Calculated properties

| crystal | space group | theory | result |
|---|---|---|---|
| Zr4C3 | R-3m | r2SCAN | average volume per atom 15.0 Å^3/atom |
| YbYI5 | R3m | r2SCAN+rVV10 | formation energy -1.42 eV atom⁻¹ |